Computed values

m-ZrO2, Ba on the Zr site (Ba_{Zr}), charge -1, spin 1/2, about C1 symmetry, nucleus: Ba with 8 O at 2.39 to 3.28 Å, part of the defect, 4.45 Å from the atom with the most spin by PBEsol on HSE06 geometries (remark: this charge is never the stable one) → quadrupole coupling eQVzz/h of ¹³⁷Ba -112 MHz, net spin on the atom (in its Voronoi cell) 0.027 electrons
Ta (space group Im-3m), random substitution of tantalum by tungsten, 25.0 per 100 lattice sites by r2SCAN on PBEsol geometries → rough share of the projected density of states at the Fermi level (on Ta) 82 %, rough share of the projected density of states at the Fermi level (on W) 18 %
non-crystalline In–Ga–Zn oxide with [In]:[Ga]:[Zn] = 3:2:1, O atom (bonded to 2 In and 1 Zn at 1.89 to 2.07 Å), defect-free, quenched sample 8 by DFT-r2SCAN (remark: such values missed their lab check; a learned potential made the glass) → quadrupole coupling C_Q of ¹⁷O 4.19 MHz, field-gradient asymmetry η 0.73
β-Ga2O3 (C2/m) with Se on 5.56% of the O sites (3.2×10²¹ cm⁻³), periodic array of neutral dopants, site beside 3 Ga (1 of them tetrahedral), at the undoped r2SCAN lattice, no spin-orbit coupling by TASK on r2SCAN geometries (remark: not checked against measurements) → number of free carriers per dopant in the host's bands 0.00